DFT results

amorphous InGaZnO4, In atom (bonded to 5 O; to 6 O without the defect; 2.42 Å from the defect) at an O vacancy (charge 0; the missing O was bonded to 3 In and 1 Zn; nearest metals In at 1.5 Å, In at 2.0 Å, In at 2.4 Å, Zn at 2.5 Å and Zn at 3.1 Å) by HSE06 on r2SCAN geometries (remark: such values missed their lab check, which had only other elements; a learned potential made the glass) → quadrupole coupling constant C_Q of ¹¹⁵In -120 MHz